Calculated properties

* film of Pb(111) on MgF₂(100): r2SCAN+rVV10 interfacial distance 2.98 Å
* RuIr₂Zn [P4/mmm]: DFT (r2SCAN) absolute value of the nuclear quadrupole coupling constant of iridium 256 MHz, highest zero-field quadrupole resonance frequency of the Ir nuclei 128 MHz
* BaRuOF₄ [Pbcm]: DFT (r2SCAN) u_rms(Ba) along a at 298 K 0.105 Å, b-axis RMS displacement of Ba at 298 K 0.094 Å, Ba c-axis RMS displacement at 298 K 0.098 Å, u_rms(Ru) along a at 298 K 0.088 Å, b-axis RMS displacement of Ru at 298 K 0.072 Å, Ru c-axis RMS displacement at 298 K 0.069 Å
* BaFe₂Al₉ [P6/mmm]: r2SCAN + spin-orbit coupling magneto-crystalline anisotropy energy density K_MCA 0.036 MJ/m³, E_MAE 0.025 meV per magnetic atom
* scheelite-type LuVO4 [I41/a], O vacancy, in the growth that favours it most: r2SCAN with HSE06 band edges formation energy (charge 0, Fermi level at VBM) 2.12 eV
* Fe2Pd8Bi [C2/m]: r2SCAN + spin-orbit coupling Fe orbital moment for magnetization along the b axis 0.049 μB, Fe orbital magnetic moment (spin quantization axis along [1 0 4̄]) 0.053 μB
* Ra2PtScO6 [Fm-3m]: hybrid DFT (HSE06) calculated bandgap energy 0.4 eV
* BaAu₄Sn₁₂ [Im3̄]: DFT (r2SCAN) electric field gradient (EFG) Vzz at gold nuclei 7.60 ×10²¹ V/m², EFG asymmetry parameter η at the Au site 0.00, absolute value of the nuclear quadrupole coupling constant of gold 100 MHz, highest zero-field quadrupole resonance frequency of the Au nuclei 50.2 MHz
* LiAuIn₂Te₄ [I4̄2m], 197Au Mössbauer spectrum: r2SCAN+rVV10 Au quadrupole splitting -0.27 mm/s, electric field gradient (EFG) Vzz at gold nuclei -2.51 ×10²¹ V/m², EFG asymmetry parameter η at the Au site 0.00
* La₂CoN₂ [I4/mmm]: r2SCAN + spin-orbit coupling magneto-crystalline anisotropy energy density K_MCA -0.58 MJ/m³, E_MAE -0.31 meV per magnetic atom
* Ce₆Ru₂Hg [C2/m]: DFT (r2SCAN) absolute value of the nuclear quadrupole coupling constant of mercury 86.9 MHz, highest zero-field quadrupole resonance frequency of the Hg nuclei 46.1 MHz
* Ag₂MnAsSe₄ [I4̄]: r2SCAN + spin-orbit coupling magneto-crystalline anisotropy energy density K_MCA 0.16 MJ/m³, E_MAE 0.20 meV per magnetic atom, μ₀H_a 1.8 T
* Sr₃Pd₆PtB₂ [R3̄m]: DFT (r2SCAN) electric field gradient (EFG) Vzz at platinum nuclei -30.1 ×10²¹ V/m², EFG asymmetry parameter η at the Pt site 0.00
* γ-LiFeO₂: r2SCAN + spin-orbit coupling Fe orbital magnetic moment (spin quantization axis along [112]) 0.018 μB, m_orb(Fe) for M ∥ [1 1 −0.21] 0.017 μB
* TiNbO₄ [I4̄m2]: r2SCAN+U average partial charge on titanium by Bader partitioning 2.19 e, average partial charge on niobium by Bader partitioning 2.79 e, average partial charge on oxygen by Bader partitioning -1.25 e
* Sr₃BN₃ [P4/mmm], Bᵢ: hybrid DFT (HSE06) (remark: further charges may be stable) (3+/2+) charge transition level above the VBM 1.22 eV, (3+/2+) charge transition level below the CBM 0.11 eV, (2+/+) charge transition level above the VBM 1.28 eV, (2+/+) charge transition level below the CBM 0.05 eV, (+/0) charge transition level above the VBM 1.31 eV, (+/0) charge transition level below the CBM 0.01 eV
* BaPd₂Sb₂ [P4/nmm]: DFT (r2SCAN) lowest plasmon energy 11.93 eV
* BaSr₃Ir [Pmn2₁]: r2SCAN+rVV10 absolute value of the nuclear quadrupole coupling constant of iridium 229 MHz, highest zero-field quadrupole resonance frequency of the Ir nuclei 116 MHz
* Ra₂BiF₈ [Imm2]: hybrid DFT (HSE06) magnitude of the largest Bi magnetic moment within atomic spheres 0.14 μB, magnitude of the largest F magnetic moment within atomic spheres 0.13 μB
* film of TiN(001) on TiC(110): r2SCAN+rVV10 work of separation W_sep 2.47 J/m², Wad (capped at 2γ_metal) 2.47 J/m², Young–Dupré contact angle 67 °
* BaCa2MgSi2O8 [P-3], K on Ba's site, in the growth that favours it most: r2SCAN with HSE06 band edges (remark: further charges may be stable) energy of defect formation with the Fermi level at the gap centre -0.70 eV
* LaCrIrO₆ [P3̄1c]: r2SCAN + spin-orbit coupling magneto-crystalline anisotropy energy density K_MCA 19.8 MJ/m³, E_MAE 7.3 meV per magnetic atom
* FeRuTe₄ [P2/m], p-type transport: HSE06 + spin-orbit coupling Seebeck coefficient α for a doping density of 1e+18/cm³ at 900 K 485 μV/K, Seebeck coefficient α for a doping density of 1e+19/cm³ at 900 K 371 μV/K, Seebeck coefficient α for a doping density of 1e+20/cm³ at 900 K 188 μV/K, Seebeck coefficient α for a doping density of 1e+21/cm³ at 900 K 66 μV/K
* BaSi₆ON₈ [Imm2], C_O, in the growth regime where the defect forms most readily: r2SCAN with HSE06 band edges formation energy (charge +2, Fermi level at VBM) -0.49 eV
* hexagonal GeSb₄Te₇: HSE06 + spin-orbit coupling ratio of c-axis electrical conductivity to relaxation time at 300 K without doping 0.0069 ×10¹⁸ per Ω m s, ratio of c-axis electrical conductivity to relaxation time at 600 K without doping 0.10 ×10¹⁸ per Ω m s, ratio of c-axis electrical conductivity to relaxation time at 900 K without doping 0.55 ×10¹⁸ per Ω m s
* CaIrB [P6̄m2], 193Ir Mössbauer spectrum: DFT (r2SCAN) Ir quadrupole splitting 0.25 mm/s
* NiIn₂Se₄ [P1]: r2SCAN+rVV10 u_rms(Ni) along a at 298 K 0.119 Å, b-axis RMS displacement of Ni at 298 K 0.125 Å, Ni c-axis RMS displacement at 298 K 0.116 Å, u_rms(In) along a at 298 K 0.122 Å, b-axis RMS displacement of In at 298 K 0.121 Å, In c-axis RMS displacement at 298 K 0.117 Å
* Sr₄PS₂ [Cmcm]: r2SCAN+rVV10 E_hull 80 meV atom⁻¹, cohesive energy 4.30 eV atom⁻¹
* zincblende CuCl [F4̄3m], r2SCAN-optimized structure: G₀W₀@HSE06 calculated minimum vertical gap between the valence and conduction bands 3.44 eV; vs experiment: band gap 3.3 eV
* Ir₃Zn [Imm2]: DFT (r2SCAN) width of the photon-energy range with hyperbolic dispersion 0.00 eV
* CrMnRuGe [I4̄m2]: DFT (r2SCAN) net magnetization 0.2 Bohr magnetons per atom
* triclinic Mg₂V₂O₇, p-type transport: HSE06 + spin-orbit coupling (remark: The holes are so heavy that they may hop rather than move in bands, which the calculation assumes) peak τ-scaled power factor σS²/τ at 300 K 8.5 ×10¹⁰ W/(m K² s), peak τ-scaled power factor σS²/τ at 600 K 11 ×10¹⁰ W/(m K² s), peak τ-scaled power factor σS²/τ at 900 K 11 ×10¹⁰ W/(m K² s)